DFT results

## NiBiTeO₆ [P-31c]
r2SCAN+U results
Bi 6s PDOS at EF (states/eV/Bi atom): 0.034
Bi 6p PDOS at EF (states/eV/Bi atom): 0.029
Ni 3d PDOS at EF (states/eV/Ni atom): 0.52
Te 5s PDOS at EF (states/eV/Te atom): 0.002
Te 5p PDOS at EF (states/eV/Te atom): 0.008
O 2p PDOS at EF (states/eV/O atom): 0.21

## copper chromium niobium sulfide (Cu₂Cr₃NbS₈) [P222₁]
r2SCAN meta-GGA results
bulk modulus K: 93 GPa

## LaVO₄ (lanthanum orthovanadate) [P2₁/c]
r2SCAN meta-GGA results
energy separation ΔE to the next valence band: 0.05 eV

## Hf2Co2Ir [P4/mbm]
r2SCAN meta-GGA results
Hf 5d PDOS at EF (states/eV/Hf atom): 0.73
Co 3d PDOS at EF (states/eV/Co atom): 0.56
Ir 5d PDOS at EF (states/eV/Ir atom): 0.38

## CrLuO₄Cl [C2/m]
r2SCAN shifted to the HSE06 gap results
index of refraction for b-polarized light (589 nm): 2.15
n(589 nm) at 15° from c: 2.29
refractive index for 589 nm light polarised at an angle of 31° to the a-axis: 2.36

## Rb2TlAgBr6 [P21/c]
r2SCAN+rVV10 results
mean Bader effective charge QB of Rb: 0.86 e
mean Bader effective charge QB of Tl: 1.09 e
mean Bader effective charge QB of Ag: 0.58 e
mean Bader effective charge QB of Br: -0.56 e

## Cs3Y2ThS6 [C2/m]
r2SCAN+rVV10 results
occupation n_5p per Cs atom: 5.9
cesium 5p band centre (filled states only, Fermi level at zero): -10.64 eV
occupation n_4d per Y atom: 1.8
occupation n_6d per Th atom: 2.4
occupation n_5f per Th atom: 0.6
thorium 5f band centre (filled states only, Fermi level at zero): -3.75 eV

## CsRb2FeCl5 [I4/mcm]
r2SCAN+U+rVV10 results
total magnetic moment per atom: 0.00 μB per atom